First-principles data

With DFT-PBEsol, we obtain for Ni4Pd13Sn3 (No. 123) (remark: the magnetic order is undecided) a net magnetic moment μ of 0.19 μB per atom.
With DFT-HSE06, we obtain for Fe16Al4Ge3O32 (No. 1) a V/N of 10.4 Å3/atom.
Calculations on MgAuInSe2 (P21/m) with r2SCAN+rVV10 yield a formation energy from the elements of -0.80 eV per atom.
Calculations on NdTiTe3 (Cmcm) with r2SCAN+rVV10 (remark: 4f levels left out) yield a computed band-gap energy of 0.00 eV.
Calculations on AlNbO3 (No. 2) with DFT-r2SCAN yield a net magnetic moment μ of 0.00 μB per atom.
With r2SCAN+rVV10, we obtain for Au2TaTe4 (No. 121) a V/N of 31.0 Å3/atom.
With r2SCAN+U, we obtain for MnMo2O4 (No. 227) a net magnetisation per magnetic atom with non-collinear spins allowed of 0.00 Bohr magnetons.
Calculations on ordered In0.25Ga0.75As (No. 215) with r2SCAN+rVV10 yield a formation energy from the elements of -0.40 eV per atom.
With derived from diffusion Monte Carlo on cohesion (with LDA's fixed nodes) and from the RPA on formation and cohesion (on r2SCAN's orbitals), we obtain for SrAl2SiO3N2 (No. 19) a RPA underestimation of the cohesive energy of 0.26 eV per atom.
Calculations on the (21-34) face of Sc6SbO12 (No. 148) with DFT-r2SCAN yield a surface energy of 1.04 J m-2.
Calculations on the (001) face of NaBaBO3 (No. 12) with DFT-r2SCAN (remark: may be polar) yield a surface energy of 0.92 J m-2.
Calculations on Pb2InGaTe5 (No. 33) with r2SCAN+rVV10 yield a V/N of 35.0 Å3/atom.
Calculations on Fe8NH (No. 123) with DFT-r2SCAN yield a rigidity modulus of 85 GPa and a modulus of elasticity in tension of 219 GPa.
With r2SCAN+U, we obtain for CoPdO4 (No. 13) a net magnetic moment μ of 0.17 μB per atom.
Calculations on ordered Ta2.5Nb0.5C2 (No. 12) with r2SCAN+DMFT at 600 K with a fixed double counting, paramagnetic yield a paramagnetic DMFT band gap of 0.0 eV, a DFT+DMFT mass enhancement factor of 1.00, a largest DMFT instantaneous on-site magnetic moment (z component) of 1.63 Bohr magnetons and a largest dynamically screened local magnetic moment along a single axis in the paramagnetic phase (DMFT) of 0.00 Bohr magnetons.
With r2SCAN+rVV10, we obtain for Zn4InP5 (Pm) (no spin) a computed band-gap energy of 0.16 eV.
Calculations on Nb3Mn (No. 223) with DFT-PBEsol yield a K_0 of 169 GPa.
Calculations on MnInF5 (No. 55) with r2SCAN+U yield a rigidity modulus of 25 GPa and a modulus of elasticity in tension of 68 GPa.
Calculations on yttrium iron garnet (YIG) with r2SCAN+U yield a largest site-resolved magnetic moment of 3.98 Bohr magnetons, a magnetisation μ_0M of 0.24 T and an energy advantage of parallel spin alignment over the best alternative arrangement of -191 meV per magnetic atom. As measured, it has an ordered moment of 3.75 μB (garnet, for Fe, octahedral (a) site, polarized neutron diffraction) and a saturation magnetisation of 0.175 T (garnet, 300 K).
With DFT-r2SCAN, we obtain for Y2MnAl3 (No. 166) a V/N of 20.1 Å3/atom.
With DFT-r2SCAN, we obtain for TiVRuAl (F-43m) a K_0 of 175 GPa.
Calculations on RuRe2O6 (No. 136) with DFT-r2SCAN yield a V/N of 10.7 Å3/atom.
Calculations on SrTiO2(TeO3) (P-1) with DFT-r2SCAN yield a computed min. direct gap of 3.87 eV.
Calculations on InVO4 (indium vanadate) (No. 2) with DFT-HSE06 yield a computed band-gap energy of 3.55 eV.